Simulation summary

diffusion of subsurface B toward the Ru(101̄1) surface, 1.5 B/nm², most stable site at 2.15–4.3 Å depth → most stable site at depth ≤ 2.15 Å; r2SCAN+rVV10 on rescaled rev-vdW-DF2 geometries (remark: not checked against measurements); ZPE-uncorrected overall barrier 1.72 eV
fluorinated wurtzite ZnO(10-10), with 11.9 F per nm², ligand transfer F* + SiCl(CH3)3 → Cl* + SiF(CH3)3, which hands Cl to a top Zn atom (originally bonded to 4 F and 1 O), 1.34 nm² cell; RPBE//r2SCAN+rVV10 (remark: r2SCAN+rVV10 missed its lab check on barriers; a more strongly bound state lies off this path; the surface is metastable, as it has a lower form); Ea,overall (largest rise from any state to a later one, incl. desorption) 1.24 eV
amorphous SiO₂ with an areal OH density of 4.1 groups/nm², reaction O-H* + O-Ni(acac)* → (O)2Ni* + Hacac (later ligand exchange; following O-H* + Ni(acac)2 → O-Ni(acac)* + Hacac; the grafted Ni is bonded to one O, one OH and one Si of the surface), lateral cell area of 1.45 nm²; HSE06-D3(BJ)//r2SCAN+rVV10 (remark: r2SCAN+rVV10 missed its lab check on barriers; a second program differs on some of this step's energies; a spin crossing wasn't calculated; a structure isn't fully relaxed; its electronic state is in doubt; one patch of a glass that a learned potential made; the path ends above the lowest product, and the step's own rise may be far lower); Ea,overall incl. desorption (largest energy increase from any state to a later one) 2.80 eV
outward diffusion of N at the Si/Ti-terminated Ti5Si3(0001) surface, 2.1 N atoms/nm², from its most stable site 2.15 to 4.3 Å deep to that up to 2.15 Å deep; BEEF-vdW on rescaled rev-vdW-DF2 geometries (remark: not checked against measurements); ZPE-uncorrected overall barrier 3.23 eV
outward diffusion of boron at the Ni-terminated δ-Ni₂Si(100) surface, axes b < a < c, 1.9 B atoms/nm², from its most stable site 2.15 to 4.3 Å deep to that up to 2.15 Å deep; BEEF-vdW on rescaled rev-vdW-DF2 geometries (remark: not checked against measurements; a host atom moved far off its site; metastable, as a structure with a displaced host atom lies lower; a whole plane shifted sideways, so it may depend on the slab's size); ZPE-uncorrected overall barrier 0.44 eV
InF₃(011̄2) surface, ligand transfer F* + BCl3 → Cl* + BFCl2, which hands Cl to a top In atom (originally bonded to 6 F), A = 1.17 nm² per surface cell; rev-vdW-DF2//r2SCAN+rVV10 (remark: r2SCAN+rVV10 missed its lab check on barriers; a lower path may exist; a more strongly bound state lies off this path; the saddle may be that of another motion); Ea,overall (largest rise from any state to a later one, incl. desorption) 0.22 eV
hydroxyl-terminated α-Al₂O₃(0001), 15.3 bridging OH per nm², reaction O-H* + TiCl4 → O-TiCl3* + HCl (first ligand exchange), lateral cell area of 1.37 nm²; rev-vdW-DF2//r2SCAN+rVV10 (remark: r2SCAN+rVV10 missed its lab check on barriers; the path ends above the lowest product, and the step's own rise may be far lower); Ea,overall incl. desorption (largest energy increase from any state to a later one) 1.11 eV
outward diffusion of F at the Si-terminated IrSi(011) surface, axes b < a < c, the most weakly bound atom of an adsorbed layer of 5.1 F atoms/nm² (4 per cell), with the others left on the surface, from its most stable site up to 2.15 Å deep to that on the surface; BEEF-vdW on rescaled rev-vdW-DF2 geometries (remark: not checked against measurements; a host atom moved far off its site; a lower route may have been missed); ZPE-uncorrected overall barrier 1.63 eV
inward diffusion of F at the Si-terminated PtSi(011) surface, axes b < a < c, the most weakly bound atom of an adsorbed layer of 5.1 F atoms/nm² (4 per cell), with the others left on the surface, from its most stable site on the surface to that up to 2.37 Å deep; r2SCAN+rVV10 on rescaled rev-vdW-DF2 geometries (remark: not checked against measurements; the saddle leads to a state with a displaced host atom); ZPE-uncorrected overall barrier 5.16 eV
inward B diffusion at the FM Ni(100) surface, 1.8 B/nm², most stable surface site → most stable subsurface site within the top 2.15 Å; RPBE on rescaled rev-vdW-DF2 geometries (remark: not checked against measurements); ZPE-uncorrected overall barrier 0.84 eV
fluorinated β-Ga₂O₃(010), θ(F) = 11.6 nm⁻², ligand transfer F* + AlCl3 → Cl* + AlFCl2, which hands Cl to a top Ga atom (originally bonded to 3 F and 2 O), A = 1.37 nm² per surface cell; rev-vdW-DF2//r2SCAN+rVV10 (remark: r2SCAN+rVV10 missed its lab check on barriers; a higher saddle may lie on the way; a more strongly bound state lies off this path; the surface is metastable, as it has a lower form); Ea,overall (largest rise from any state to a later one, incl. desorption) 1.53 eV
diffusion of O toward the bulk at the Co/Si-terminated CoSi₂(110) surface, most weakly bound atom of a 9.9 atoms/nm² O adlayer (8 per cell), the rest remaining adsorbed, from its most stable subsurface site within 2.15 Å of the surface to its most stable site at a depth of 2.15–4.3 Å; rev-vdW-DF2 (remark: not checked against measurements; metastable, as a structure with a displaced host atom lies lower); ZPE-uncorrected overall barrier 2.04 eV; ZPE(TS) − ZPE(IS) -0.04 eV; attempt frequency at 300 °C 8e+12 s⁻¹
fluorinated monoclinic HfO2(-111), with 18.3 F per nm², ligand transfer F* + Al(CH3)3 → CH3* + AlF(CH3)2, which hands CH3 to a top Hf atom (originally bonded to 5 F and 3 O), 1.31 nm² cell; r2SCAN+rVV10 (remark: this method missed its lab check on barriers; a higher saddle may lie on the way; a more strongly bound state lies off this path; the starting site has a lower form; the surface is metastable, as it has a lower form); Ea,overall (largest rise from any state to a later one, incl. desorption) 1.50 eV
hydroxylated anatase TiO2(001), with 4.7 terminal OH per nm², reaction O-H* + Si2Cl6 → O-Si(SiCl3)Cl2* + HCl (first ligand exchange; SiCl3 = trichlorosilyl), 1.28 nm² cell; ωB97M-V//r2SCAN+rVV10 (remark: r2SCAN+rVV10 missed its lab check on barriers; other bonds change too; the path ends above the lowest product, and the step's own rise may be far lower; the saddle may be that of another motion); Ea,overall incl. desorption (largest energy increase from any state to a later one) 0.59 eV
P diffusion into the Al-terminated RuAl(100) surface, 1.4 P atoms/nm², from the most stable surface site to the most stable site 2.15–4.3 Å below the surface; BEEF-vdW on rescaled rev-vdW-DF2 geometries (remark: not checked against measurements; the saddle leads to a state with a displaced host atom); ZPE-uncorrected overall barrier 4.14 eV
β-ZrF4(100), ligand transfer F* + In(CH3)3 → CH3* + InF(CH3)2, which hands CH3 to a top Zr atom (originally bonded to 6 F), 1.54 nm² cell; HSE06-D3(BJ)//r2SCAN+rVV10 (remark: r2SCAN+rVV10 missed its lab check on barriers; a lower path may exist; a more strongly bound state lies off this path); Ea,overall (largest rise from any state to a later one, incl. desorption) 2.13 eV
outward diffusion of H at the Al-terminated Al3Ta(110) surface, 1.4 H atoms/nm², from its most stable site 2.15 to 5 Å deep to that up to 2.15 Å deep; BEEF-vdW on rescaled rev-vdW-DF2 geometries (remark: not checked against measurements); ZPE-uncorrected overall barrier 0.34 eV
amorphous AlOF model, ligand transfer F* + SiCl(CH3)3 → Cl* + SiF(CH3)3, which hands Cl to a top Al atom (originally bonded to 4 F and 2 O), A = 1.39 nm² per surface cell; rev-vdW-DF2//r2SCAN+rVV10 (remark: r2SCAN+rVV10 missed its lab check on barriers; a more strongly bound state lies off this path; one site of one small amorphous model; the starting site has a lower form); Ea,overall (largest rise from any state to a later one, incl. desorption) 1.12 eV
diffusion of S toward the bulk at the Al/Rh-terminated RhAl(110) surface, 1.3 S atoms/nm², from the most stable surface site to the most stable site 2.15–4.3 Å below the surface; BEEF-vdW on rescaled rev-vdW-DF2 geometries (remark: not checked against measurements; the saddle leads to a state with a displaced host atom); ZPE-uncorrected overall barrier 6.26 eV
rutile SnO₂(110), hydroxylated with 4.7 terminal OH/nm² and 4.7 bridging OH/nm², reaction O-H* + SnMe(NMe2)3 → O-SnMe(NMe2)2* + HNMe2 (first ligand exchange), lateral cell area of 1.29 nm²; HSE06-D3(BJ)//r2SCAN+rVV10 (remark: r2SCAN+rVV10 missed its lab check on barriers; no saddle was found; sensitive to the slab's thickness; the barrier from the intact adsorbed state is unknown); Ea,overall incl. desorption (largest energy increase from any state to a later one) 0.54 eV
hydroxylated monoclinic ZrO₂ (001) with a bridging OH density of 7.5 nm⁻², reaction O-Zr(NMe2)3* + H2O → O-Zr(NMe2)2(OH)* + HNMe2 (co-reactant's ligand exchange; following O-H* + Zr(NMe2)4 → O-Zr(NMe2)3* + HNMe2; the grafted Zr is bonded to two O and one OH of the surface), lateral cell size 1.07 nm²; r2SCAN+rVV10 (remark: this method missed its lab check on barriers; a higher saddle may lie on the way; a lower path may exist; the barrier may be largely the molecule's release from another site; the path ends above the lowest product, and the step's own rise may be far lower); overall ΔE‡ including the desorption step (greatest rise from any state to any that follows it) 1.04 eV
H penetration into Mo(100), 1.3 × 10¹⁴ H atoms/cm², migration from the most favorable site no deeper than 2.15 Å to the most favorable one 2.15–4.3 Å deep; rev-vdW-DF2 (remark: this method missed its lab check); ZPE-uncorrected overall barrier 0.36 eV; ZPE(TS) − ZPE(IS) -0.03 eV; attempt frequency at 300 °C 1e+13 s⁻¹
NiCl₂(101̄4) surface, ligand transfer Cl* + SiI(CH3)3 → I* + SiCl(CH3)3, which hands I to a top Ni atom (originally bonded to 5 Cl), A = 1.44 nm² per surface cell; rev-vdW-DF2//r2SCAN+rVV10 (remark: r2SCAN+rVV10 missed its lab check on barriers; includes a rearrangement after desorption); Ea,overall (largest rise from any state to a later one, incl. desorption) 0.96 eV
O diffusion into the Si-terminated NbSi₂(101̄2) surface, 1.0 O/nm², most stable surface site → most stable subsurface site within the top 2.15 Å; rev-vdW-DF2 (remark: not checked against measurements; the saddle leads to a state with a displaced host atom); ZPE-uncorrected overall barrier 2.26 eV; ZPE(TS) − ZPE(IS) -0.01 eV